Simulation summary

- Ru2WReO8 (ruthenium tungsten rhenium oxide) [Pnn2]: r2SCAN bulk modulus K 244 GPa